Calculated properties

According to r2SCAN+rVV10, BiCl8TlZn2 in R-3 has a formation energy from the elements of -1.30 eV per atom.

According to r2SCAN, S3Ti2 in R-3 has a wavelength at the reflectance minimum of 650 nm and a reflectivity at the bottom of the spectral dip of 28 %.

According to r2SCAN, C3In3Ta2Ti4 in C2/c has a 5p-projected electron count per In site in the occupied bands of 2.3, a DOS-weighted average of E − E_F over occupied In 5p states of -3.22 eV, a 2p-projected electron count per C site in the occupied bands of 3.3 and a DOS-weighted average of E − E_F over occupied C 2p states of -4.26 eV.

According to r2SCAN+U shifted to the HSE06 gap, B4CeCr3O12 in R32 has a zero-frequency electronic refractive index of 1.89, an ion-clamped dielectric constant of 3.56, an index of refraction at 589 nm of 1.92, a Δn (long-wavelength limit) of 0.073, an optical birefringence at 589 nm of 0.076 and an Abbe number V_d of 41.